Zn<sub>3</sub>Rh<sub>2</sub>Y [P6/mmm] was studied in r2SCAN meta-GGA, where its ρ<sub>calc</sub> equals 8.23 g/cm^3, its decomposition energy (negative if stable) equals -2 meV/atom, its E<sub>coh</sub> equals 3.83 eV per atom and its D(E<sub>F</sub>) equals 0.49 per eV per atom.
As measured, CaCN2 (R-3m) has a density of 2.292 g/cm³ (293 K). CaCN<sub>2</sub> [R-3m] was studied in rev-vdW-DF2, where its ρ<sub>calc</sub> equals 2.31 g/cm^3 and its decomposition energy (negative if stable) equals -411 meV/atom.
Within r2SCAN meta-GGA, RbSeO2F [Cc] is found to have a ρ<sub>calc</sub> of 3.93 g/cm^3, a decomposition energy (negative if stable) of -37 meV/atom and an E<sub>coh</sub> of 3.63 eV per atom.
Within r2SCAN+rVV10, Be<sub>2</sub>BaSb<sub>2</sub> [P-3m1] is found to have a ρ<sub>calc</sub> of 5.26 g/cm^3, a decomposition energy (negative if stable) of 136 meV/atom and an E<sub>coh</sub> of 3.52 eV per atom.
In experiments on Ag2Se (P212121), the density is 8 g/cm³. Ag<sub>2</sub>Se [I4<sub>1</sub>/amd] was studied in HSE06 hybrid DFT, where its ρ<sub>calc</sub> equals 7.05 g/cm^3.
Within r2SCAN+D4, YGeTe<sub>4</sub> [Cmcm] is found to have a ρ<sub>calc</sub> of 5.80 g/cm^3, a decomposition energy (negative if stable) of 46 meV/atom and a D(E<sub>F</sub>) of 0.22 per eV per atom.
Al<sub>2</sub>I<sub>3</sub>Br<sub>3</sub> [P31m] was studied in rev-vdW-DF2, where its ρ<sub>calc</sub> equals 4.41 g/cm^3 and its decomposition energy (negative if stable) equals 32 meV/atom.
Li2Ti3ZnBi3 [P63/mcm] was studied in r2SCAN+rVV10, where its ρ<sub>calc</sub> equals 8.00 g/cm^3, its decomposition energy (negative if stable) equals 81 meV/atom, its E<sub>coh</sub> equals 3.33 eV per atom and its D(E<sub>F</sub>) equals 0.40 per eV per atom.
Within r2SCAN meta-GGA, Mg2Ir3Ge [P-3m1] is found to have a ρ<sub>calc</sub> of 13.62 g/cm^3, a decomposition energy (negative if stable) of -8 meV/atom, an E<sub>coh</sub> of 5.22 eV per atom and a D(E<sub>F</sub>) of 0.19 per eV per atom.
SrS<sub>2</sub> [I4/mcm] was studied in r2SCAN meta-GGA, where its ρ<sub>calc</sub> equals 3.49 g/cm^3 and its E<sub>coh</sub> equals 4.19 eV per atom.
PbSb2Te4 [P-3m1] was studied in r2SCAN+rVV10, where its ρ<sub>calc</sub> equals 6.43 g/cm^3, its decomposition energy (negative if stable) equals 28 meV/atom and its E<sub>coh</sub> equals 2.88 eV per atom.
Ta<sub>2</sub>KS<sub>4</sub> [Pmm2] was studied in r2SCAN+rVV10, where its ρ<sub>calc</sub> equals 5.69 g/cm^3, its decomposition energy (negative if stable) equals -6 meV/atom, its E<sub>coh</sub> equals 5.67 eV per atom and its D(E<sub>F</sub>) equals 0.31 per eV per atom.